{"formula": "SBr4", "sg": "No. 40", "xc": "r2SCAN+rVV10", "calculated band gap [eV]": 2.00}
{"formula": "C7H5BrClNO2", "sg": "No. 1", "xc": "HSE", "calculated band gap [eV]": 4.40}
{"formula": "Cs2PaOI5", "sg": "I4mm", "xc": "HSE", "calculated band gap [eV]": 3.36}
{"formula": "MoCu2O5", "sg": "No. 12", "xc": "HSE", "calculated band gap [eV]": 3.07}